DFT results

At the r2SCAN+rVV10 level, B3 ZnO (-2.4% axial strain in the [110] direction) shows a calculated min. direct gap of 1.037 eV. In experiments on unstrained ZnO (zinc blende, F-43m), the band gap is 3.27 eV.